Calculated properties

Mn$_{2}$In$_{2}$Ti$_{4}$N$_{5}$ (P$\bar{3}$m1, trigonal)
functional: r2SCAN meta-GGA
largest atomic magnetic moment: 3.43 μB
magnetization: 0.00 T
spin polarization ratio at the Fermi energy (absolute value): 0.00 %
energy change from FM to the most stable non-FM ordering: -94 meV per magnetic atom

Ca$_{7}$PbCu$_{8}$O$_{16}$ (P4/mmm, tetragonal)
functional: HSE06 hybrid DFT
largest atomic magnetic moment: 0.65 μB
magnetization: 0.00 T

AgBi$_{2}$O$_{6}$ (C2/m, monoclinic)
functional: r2SCAN meta-GGA
largest atomic magnetic moment: 0.41 μB
magnetization: 0.00 T
energy change from FM to the most stable non-FM ordering: -33 meV per magnetic atom

Ti9Fe4Ir3Bi2 (Imm2)
functional: r2SCAN meta-GGA
largest atomic magnetic moment: 2.99 μB
magnetization: 0.00 T
spin polarization ratio at the Fermi energy (absolute value): 0.00 %